{"compound": "ordered Cs0.5Rb0.5CO", "space_group": "Cmcm", "method": "GGA-PBEsol", "electron band mass [mₑ]": 0.58}
{"compound": "W13TaTi4", "space_group": "Cm", "system": "far pair", "method": "CHGNet 0.3.0 (machine-learned potential)", "remark": "doubtful: the cells may differ in a second way, such as a distortion that only some of them made, so their differences needn't come from the stated change", "binding energy E_b of the defect pair (negative for attraction) [eV]": 0.118}
{"compound": "SrLaO4", "space_group": "Cm", "system": "(010) surface, 8.1 Å film", "method": "BLYP", "remark": "doubtful: it includes the strain energy of another functional's geometry", "surface energy [J/m^2]": 0.7}
{"compound": "Ir2SrSi2", "space_group": "P4/nmm", "system": "(100)-oriented surface, 6.2 Å film", "method": "MACE-MPA-0 (machine-learned potential)", "surface energy [J/m^2]": 1.3}
{"compound": "ordered InP0.5Sb0.5", "space_group": "P3m1", "system": "Se_P center, 1 in 9", "method": "r²SCAN", "cell length a [angstrom]": 4.436, "c-axis length [angstrom]": 7.229, "average nearest-neighbor distance at the 4-coordinate dopant site [angstrom]": 2.805, "relative change in mean atomic volume [%]": 1.641}
{"compound": "BiCu2Pd9", "space_group": "P4/mmm", "system": "V_Pd^0 center (site 3 of 4), 24-atom cell, from the pure elements", "method": "PET-OMAD-S (machine-learned potential)", "E_f [eV]": 1.4}
{"compound": "GaCuGe", "space_group": "F-43m", "system": "(110)-oriented surface, 6.1 Å film", "method": "PET-MAD-S 1.6 (machine-learned potential)", "surface energy [J/m^2]": 0.9}
{"compound": "Nb2CuSe6", "system": "Sb_Se center (site 2 of 3) in a sheet, 1 in 18", "method": "GGA-PBEsol", "remark": "doubtful", "work function φ [eV]": 5.1}
{"compound": "Cd2HgSeTe2", "space_group": "Cm", "system": "neutral Te vacancy (next to 2 Cd and 2 Hg), 36-atom cell, from the pure elements", "method": "HSE", "remark": "doubtful: it includes the strain energy of another functional's geometry", "E_f [eV]": 2.1}
{"compound": "Mo2Nb", "space_group": "I4/mmm", "system": "(110)-oriented surface, 13.4 Å film", "method": "BLYP", "density of states within about 0.2 eV of the Fermi energy [states/eV per atom]": 0.676}
{"compound": "Mo3W2Ta3", "space_group": "Immm", "system": "(100)-oriented surface, 4.8 Å film", "method": "GGA-PBEsol", "work function φ [eV]": 4.0}
{"compound": "Ti4LaCa3O12", "space_group": "Pm", "system": "S_O center (site 4 of 8), 1 in 24", "method": "SevenNet-l3i5 (machine-learned potential)", "ΔE_sub [eV]": 4.1}
{"compound": "CuGaSiO4", "space_group": "I212121", "system": "Sb substituting for Si, 1 in 4", "method": "r²SCAN", "remark": "doubtful: a label or description may not fit the structure that was computed", "average nearest-neighbor distance at the 4-coordinate dopant site [angstrom]": 2.115}
{"compound": "cobalt phosphoselenide (CoPSe)", "space_group": "Pbca", "system": "(001)-oriented surface, 16.6 Å film", "method": "HSE", "calculated E_gap [eV]": 1.1}
{"compound": "YFBr2", "system": "neutral Y vacancy in a sheet, 36-atom cell", "method": "HSE12s", "net magnetic moment of the simulation cell (spin only) [μB]": 1}
{"compound": "L12 Ni3Pt", "space_group": "Pm-3m", "system": "Re_Pt center, 1 in 8", "method": "r²SCAN", "density of states within about 0.4 eV of the Fermi energy [states/eV per atom]": 1.183, "degree of spin polarisation around E_F [%]": -53.79, "max. atomic spin moment m_s [μB]": 0.857}
{"compound": "ordered K1.5Na0.5FeO4", "space_group": "P-3m1", "system": "Rh_Fe center, 1 in 6", "method": "vdW-DF-cx", "net magnetic moment of the simulation cell (spin only) [μB]": 11, "max. atomic spin moment m_s [μB]": 1.287}
{"compound": "Ga6Rh4Sr", "space_group": "P-6m2", "system": "Sr_i^0 center, 33-atom cell", "method": "HSE", "density of states within about 0.4 eV of the Fermi energy [states/eV per atom]": 0.315}
{"compound": "CoNa2F2Cl2", "space_group": "C2/m", "system": "S_Cl center, 1 in 8", "method": "GGA-PBEsol", "net magnetic moment of the simulation cell (spin only) [μB]": 12.99, "max. atomic spin moment m_s [μB]": 2.631}
{"compound": "Al2Ag5", "space_group": "R-3m", "method": "MACE-MPA-0 (machine-learned potential)", "E_f [eV per atom]": 0.0}
{"compound": "CdHg3Te4", "space_group": "R3m", "system": "In substituting for Hg (site 2 of 3), 1 in 12", "method": "BEEF-vdW", "calculated highest occupied to lowest unoccupied eigenvalue gap [eV]": 0.000}
{"compound": "Sr3NBi", "space_group": "Pm-3m", "method": "LDA", "Hill-averaged shear modulus G_H [GPa]": 43.65, "Young's modulus (Voigt–Reuss–Hill average) [GPa]": 103.1, "single-crystal elastic constant C11 [GPa]": 115.1, "single-crystal elastic constant C12 [GPa]": 23.38, "single-crystal elastic constant C44 [GPa]": 42.24, "ν_VRH": 0.181}
{"compound": "CuBSSe", "space_group": "I212121", "system": "Al substituting for B, 1 in 10", "method": "TM", "remark": "doubtful: it includes the strain energy of another functional's geometry", "ΔE_sub [eV]": -1.4}
{"compound": "GaNaSe2", "space_group": "I-42d", "method": "SOGGA", "electron band mass [mₑ]": 0.19}
{"compound": "MnMgSi", "space_group": "P4/nmm", "system": "(100)-oriented surface, 9.5 Å film", "method": "GGA-PBEsol", "density of states within about 0.2 eV of the Fermi energy [states/eV per atom]": 0.701, "degree of spin polarisation around E_F [%]": -13.32, "max. atomic spin moment m_s [μB]": 2.506}
{"compound": "CoZr2Ge", "space_group": "P21/m", "method": "WC", "remark": "doubtful: it includes the strain energy of another functional's geometry", "E_f [eV per atom]": -0.6}
{"compound": "Ti2Rh9Zn", "space_group": "P4/mmm", "system": "neutral Rh-on-Ti antisite, 48-atom cell", "method": "r²SCAN", "density of states within about 0.4 eV of the Fermi energy [states/eV per atom]": 0.880}
{"compound": "IrTiSi", "space_group": "Pnma", "system": "V_Ti^0 center, 24-atom cell, from the pure elements", "method": "GGA-PBEsol", "E_f [eV]": 3.5}
{"compound": "VYGe", "space_group": "P4/nmm", "method": "r²SCAN", "remark": "doubtful", "density of states within about 0.2 eV of the Fermi energy [states/eV per atom]": 0.450}
{"compound": "In2Au2Ca", "system": "(100) slab, about 9 Å thick (on the ordered crystal's own axes), with Ge for the outermost In", "method": "GGA-PBEsol", "average distance from each atom to its closest neighbor [angstrom]": 2.742, "vertical height h between the lowest and highest atoms [angstrom]": 6.399, "minimum distance d_min from a substitution site to any atom in the rest of the slab [angstrom]": 2.584}
{"compound": "MnGe2", "space_group": "I4/mcm", "method": "MACE-MPA-0 (machine-learned potential)", "average volume per atom [Å3/atom]": 15}
{"compound": "AuAgS2", "space_group": "C2/m", "method": "r²SCAN", "average volume per atom [Å3/atom]": 21}